Computed values

compound; symmetry; system; theory; result
ZrTiI4; Cm; sheet, 1 layer; rVV10; ΔHf -1.03 eV/atom
KNaSn₂Cl₆; R3, #146; neutral Sn-site vacancy (VSn) (6-fold site), 40-atom cell; PBEsol+D3(BJ); "calculated widest gap in the density of states around EF 1.044 eV; calculated HOMO-LUMO gap 0.511 eV"
FeRh₂S₄; I4₁/amd, #141; Br dopant on a S site (BrS), 1 in 16; WC; "density of states N(E) averaged over approximately EF ± 0.4 eV 0.543 states/eV per atom; highest spin magnetic moment among all atomic sites 1.652 Bohr magnetons"
Ra2TeH2; I4/mmm; -; PBEsol; calculated Eg 1.68 eV